[r²SCAN] B solute at the Σ17 (530)[001] symmetrical tilt GB in bcc W, solute at its minimum-energy site, area per solute 0.88 nm²: minimum B-W distance from the solute = 2.21 angstrom, Bader charge of the B solute = -1.12 e, volume of the Voronoi polyhedron around the B solute = 11.3 Å^3